Calculated properties

With DFT (PBEsol), we obtain for ordered Sc0.5In0.5N [R-3m] (+2.4% (0001) biaxial strain) an E_strain of 17.65 meV per atom and a direction-averaged in-plane stress σip (positive for tension) of 9.639 GPa.
With DFT (PBEsol), we obtain for Ba2Y2O5 [C2/m] a polycrystalline shear modulus in the Voigt-Reuss-Hill approximation of 43.81 GPa, a VRH-averaged elastic modulus E of 115.8 GPa, a Poisson's ratio (Hill) of 0.322, a longitudinal sound velocity vl (polycrystalline) of 5.362 km/s and a vt (polycrystal) of 2.749 km/s.